DFT results

BaNpTiO6 (P-31c) | r2SCAN meta-GGA | sizes of spin moments (with spin-orbit coupling, Np): 0.93 μB | net spin moment (with spin-orbit coupling): 0.94 μB per formula unit
AlCr₃Hf₂ (No. 166) | r2SCAN meta-GGA | sizes of spin moments (with spin-orbit coupling, Cr): 2.67 μB
PaYLiS₄ (No. 74) | r2SCAN+rVV10 | sizes of spin moments (with spin-orbit coupling, Pa): 0.82 μB | net spin moment (with spin-orbit coupling): 0.93 μB per formula unit
KScPuCl6 (P-31c) | r2SCAN+rVV10 | sizes of spin moments (with spin-orbit coupling, Sc): 0.24 μB | sizes of spin moments (with spin-orbit coupling, Pu): 5.05 μB | net spin moment (with spin-orbit coupling): 5.86 μB per formula unit
Mg2CoSn2 (P21/m) | r2SCAN meta-GGA | sizes of spin moments (with spin-orbit coupling, Co): 0.31 μB
CoLaSb₂ (No. 139) | r2SCAN meta-GGA | sizes of spin moments (with spin-orbit coupling, Co): 1.45 μB
KTaVO5 (C2/c) | r2SCAN+U | sizes of spin moments (with spin-orbit coupling, V): 0.72 μB
MnAg2Au5 (I4/mmm) | r2SCAN meta-GGA | sizes of spin moments (with spin-orbit coupling, Mn): 4.35 μB
Pu₂AgLiSe₄ (No. 10) | r2SCAN meta-GGA | sizes of spin moments (with spin-orbit coupling, Pu): 4.66 μB | net spin moment (with spin-orbit coupling): 9.70 μB per formula unit
FeIr4Zn2Ge (P4/mmm) | r2SCAN meta-GGA | sizes of spin moments (with spin-orbit coupling, Fe): 3.45 μB | sizes of spin moments (with spin-orbit coupling, Ir): 0.27 μB | net spin moment (with spin-orbit coupling): 4.46 μB per formula unit
Co₂TlKCl₆ (No. 15) | r2SCAN+U+rVV10 | sizes of spin moments (with spin-orbit coupling, Co): 2.57 μB
Pu₂CeLi₃Se₆ (No. 12) | r2SCAN meta-GGA | sizes of spin moments (with spin-orbit coupling, Ce): 1.00 μB | sizes of spin moments (with spin-orbit coupling, Pu): 4.64 μB
CeSiI (No. 164) | r2SCAN+rVV10 | sizes of spin moments (with spin-orbit coupling, Ce): 0.94 μB
K3Pu2TiS6 (C2/m) | r2SCAN meta-GGA | sizes of spin moments (with spin-orbit coupling, Pu): 4.54 μB | sizes of spin moments (with spin-orbit coupling, Ti): 0.87 μB | net spin moment (with spin-orbit coupling): 10.69 μB per formula unit
NiMg₂Tl₃F₉ (No. 164) | r2SCAN+U | sizes of spin moments (with spin-orbit coupling, Ni): 1.77 μB
Fe₂₁Ta₂B₆ (No. 225) | r2SCAN meta-GGA | sizes of spin moments (with spin-orbit coupling, Ta): 0.60 μB | sizes of spin moments (with spin-orbit coupling, B): 0.20 μB | net spin moment (with spin-orbit coupling): 46.88 μB per formula unit